crystal, symmetry, case, method, average outward relaxation of the first-neighbor shell around the defect [angstrom], maximum change in position of a host atom [angstrom]
tricopper silicide, Pmmn, "neutral Cu vacancy (V_Cu) (site 2 of 2), 32-atom cell", r²SCAN, -0.038, 0.073
Nb2WMo, P4/mmm, "neutral Nb vacancy, 32-atom cell", r²SCAN, -0.051, 0.054
Cl6 Na1 Tl2 Y1, R3̄, "neutral antisite Tl on the Y sublattice (Tl_Y), 40-atom cell", HSE, -0.040, 0.139
Ca6ZnAl, C2/m, "neutral Ca vacancy (13-fold site), 32-atom cell", r²SCAN, 0.013, 0.561
In2 Mg5 Sr1, Immm, "neutral antisite Mg on the In sublattice (Mg_In), 24-atom cell", r²SCAN, 0.025, 0.052
Ac1 Br2 I1, Cmcm, "neutral antisite Br on the I sublattice (Br_I), 24-atom cell", r2SCAN+D3(BJ), -0.017, 0.072
Ca3 Cu2 Sb4 Zn2, P3̄m1, "neutral antisite Zn on the Sb sublattice (Zn_Sb) (4-fold site), 44-atom cell", r²SCAN, -0.353, 0.879
Ba3 Sn2 Zn2, C2/m, "neutral Zn vacancy (V_Zn), 28-atom cell", r²SCAN, 0.267, 0.388